DFT results

Calculations on Mo(CO)6 adsorbed on Mo(110) with an H precoverage of 4.6 nm⁻² (1.75 nm² cell) with rev-vdW-DF2 yield a shortest bond from adsorbate Mo to surface Mo of 2.71 Å, a shortest bond from adsorbate C to surface Mo of 2.03 Å, a shortest bond from adsorbate O to surface Mo of 2.13 Å, a longest Mo-C bond length within the adsorbate of 2.54 Å and a longest C-O bond length within the adsorbate of 1.36 Å.

With rev-vdW-DF2, we obtain for MoNI2 on β-Mo2N(001) with both Mo and N atoms in the terminating layer (remark: some starts fell apart, so it may be short-lived) a shortest bond from adsorbate Mo to surface Mo of 2.43 Å, a shortest bond from adsorbate I to surface Mo of 2.83 Å, a shortest bond from adsorbate N to surface Mo of 2.08 Å, a longest Mo-I bond length within the adsorbate of 3.09 Å and a Mo-N bond length within the adsorbate of 1.82 Å.